Simulation summary

We ran r2SCAN+rVV10 on a surface O atom (bonded to 3 Al, and to Al of the adsorbate; 0.2 Å below the adsorbate-free surface's top heavy atom; one of 3 alike) beside reacted AlMe2(OiPr) (split into C4H10AlO (on Al and O) and CH3 (on Al)) on pristine (0001) facet of α-phase Al2O3 (surface coverage 0.73 nm⁻²) (remark: other products may be lower) and found that its shortest bond length O-Al is 1.79 Å, its longest bond length O-Al is 1.97 Å and its bond length O-Al (to the adsorbate) is 1.92 Å.